Computed values

PET-OMAD-S (machine-learned potential) run on Be3Sn (space group P-6m2) finished: V/N = 14 Å³/atom
r²SCAN run on ordered Mg0.5Zn0.5O (space group P3m1) finished: V/N = 12 Å³/atom